First-principles data

Within r²SCAN-D4//ωB97X-D3(BJ), the gas-phase ion-pair formation e⁻ + (CF3)2CHOH → CF3CHOH⁺ + CF3⁻ + e⁻ (parent molecule: hexafluoroisopropanol) (remark: not checked against measurements) is found to have a thermochemical threshold E_th(0 K) of 10.29 eV.
the gas-phase ion-pair formation e⁻ + W(NtBu)2 → W(NtBu)⁻ + NtBu⁺ (rearranged) + e⁻ was studied in B2GP-PLYP-D3(BJ)//ωB97X-D3(BJ) (remark: not checked against measurements), where its thermochemical threshold E_th(0 K) equals 11.27 eV.
Within B2GP-PLYP-D3(BJ)//ωB97X-D3(BJ), the gas-phase dissociative ionization e⁻ + Nb(NMe2)3 → Nb(NMe2)2⁺ + NMe2 + 2 e⁻ (remark: not checked against measurements) is found to have a thermochemical threshold E_th(0 K) of 8.97 eV.
the gas-phase ion-pair formation e⁻ + Ag(allyl) → Ag⁺ + allyl⁻ + e⁻ was studied in B2GP-PLYP-D3(BJ)//ωB97X-D3(BJ) (remark: not checked against measurements), where its thermochemical threshold E_th(0 K) equals 8.39 eV.
the gas-phase dissociative electron attachment e⁻ + Si(iPr)Cl2 → SiCl2⁻ + iPr was studied in r²SCAN-D4//ωB97X-D3(BJ) (remark: not checked against measurements), where its thermochemical threshold E_th(0 K) equals 0.45 eV.
the reaction TiOCl2(g) + e⁻ → TiOCl⁻(g) + Cl(g) was studied in CCSD(T)//ωB97X-D3(BJ) (remark: not checked against measurements; some of this molecule's thresholds have a large triples correction), where its thermochemical threshold E_th(0 K) equals 3.23 eV.
Within r²SCAN-D4//ωB97X-D3(BJ), the gas-phase dissociative ionization e⁻ + SiH3(nPr) → SiH2(nPr) + H⁺ + 2 e⁻ (remark: not checked against measurements) is found to have a thermochemical threshold E_th(0 K) of 17.34 eV.
the gas-phase dissociative electron attachment e⁻ + Nb(NtBu)Cl3 → Nb(NtBu)Cl2⁻ + Cl was studied in ωB97M-V//ωB97X-D3(BJ) (remark: not checked against measurements; a ground state's spin is unsure), where its thermochemical threshold E_th(0 K) equals 2.82 eV.
Within r²SCAN-D4//ωB97X-D3(BJ), the gas-phase dissociative electron attachment e⁻ + Mo(NtBu)Cl → Mo(NtBu) + Cl⁻ (remark: not checked against measurements; a ground state's spin is unsure) is found to have a thermochemical threshold E_th(0 K) of 1.89 eV.
Within ωB97M-V//ωB97X-D3(BJ), the gas-phase dissociative ionization e⁻ + Si(NMe2)(OMe) → Si(OMe) + NMe2⁺ + 2 e⁻ (remark: not checked against measurements; a ground state's spin is unsure; the ion is taken intact, though it has a lower isomer) is found to have a thermochemical threshold E_th(0 K) of 12.82 eV.
the gas-phase dissociative electron attachment e⁻ + SnMe2(CF3) → SnMe2⁻ + CF3 was studied in B2GP-PLYP-D3(BJ)//ωB97X-D3(BJ) (remark: not checked against measurements), where its thermochemical threshold E_th(0 K) equals 0.93 eV.
the gas-phase dissociative ionization e⁻ + TaF4(NHtBu) → TaF3(NHtBu)⁺ + F + 2 e⁻ was studied in PBE0-D3(BJ)//ωB97X-D3(BJ) (remark: not checked against measurements), where its thermochemical threshold E_th(0 K) equals 12.22 eV.
Within ωB97M-V//ωB97X-D3(BJ), the gas-phase dissociative ionization e⁻ + AlH(NMe3) → AlH⁺ + NMe3 + 2 e⁻ (remark: not checked against measurements) is found to have a thermochemical threshold E_th(0 K) of 8.87 eV.
gas-phase dissociative attachment (e + AlF(OH) → OH⁻ + AlF) was studied in PBE0-D3(BJ)//ωB97X-D3(BJ) (remark: not checked against measurements), where its thermochemical threshold E_th(0 K) equals 1.72 eV.
Within B2GP-PLYP-D3(BJ)//ωB97X-D3(BJ), the MgCl + Br⁺ + 2e⁻ channel in the electron ionization of gas-phase MgClBr (remark: not checked against measurements) is found to have a thermochemical threshold E_th(0 K) of 15.72 eV.
Within r²SCAN-D4//ωB97X-D3(BJ), the gas-phase dissociative electron attachment e⁻ + CrCp → Cr⁻ + Cp (remark: not checked against measurements) is found to have a thermochemical threshold E_th(0 K) of 1.90 eV.